Computed values

Calculations on the reaction MoO2Cl2* + SiI3* → MoO2Cl* + SiClI3* on Si-terminated tetragonal MoSi2(112) with optB88-vdW//rev-vdW-DF2 (remark: the same calculation in rev-vdW-DF2 missed its lab check; close to its periodic image, so may depend on the cell's size; only an estimate, as no saddle converged) yield an activation barrier from reactants adsorbed at infinite separation of 1.13 eV. Calculations on the Ag_Ti point defect 1.3 Å beneath the Al-terminated (110) surface of γ-TiAl (indexed on the four-atom unit cell) with RPBE on rescaled rev-vdW-DF2 geometries (remark: the same calculation in rev-vdW-DF2 missed its lab check on pure metals) yield a substitution energy of Ag for Ti relative to bulk Ag and bulk Ti of 0.61 eV and an E_segr from a like site at 4.2 Å depth to this site (negative if exothermic) of -0.22 eV.